| Formula | Symmetry | Method | Electron complexity factor (HSE06) | Effective mass m* of electrons along the axis of smallest mass from the HSE06 hybrid functional [m0] | HSE06 conduction-band effective mass in the heavy-mass direction [m0] | Smallest HSE06 direct gap between the first and second conduction bands near the band edge [eV] | Assured N_v*K* for electrons (HSE06) | Assured electron density-of-states effective mass (HSE06) [m0] |
|---|---|---|---|---|---|---|---|---|
| Ga1 In4 N5 | #36 | HSE | 0.9 | 0.10 | 0.11 | 2.96 | 0.9 | 0.10 |